Within r²SCAN+rVV10 with independent particles and G0W0's gap, where absorption reaches 1 per μm, NaBa3SnSb (space group Pmn21) (gap: G0W0, wavelength: 1064, thickness: 500) is found to have a photon energy at which the absorption coefficient reaches 1 μm⁻¹ of 0.66 eV.
Within r2SCAN meta-GGA, rhombohedral La2CSe (space group R-3m) is found to have a theoretical band gap Eg of 0.0 eV.
Within r2SCAN meta-GGA, monoclinic Ba2BiSbO6 is found to have a high-frequency dielectric constant ε∞ (r2SCAN) of 4.90.
hexagonal BaPtSb (space group P-6m2) was studied in r2SCAN meta-GGA, where its width of the transparency window above the lowest plasmon equals 0.00 eV, its bandwidth of hyperbolic dispersion equals 0.34 eV, its metric chroma (C*) equals 16, its L* colour parameter equals 76, its a* (+ red, − green) equals -3 and its b* color value (+ yellow, − blue) equals 16.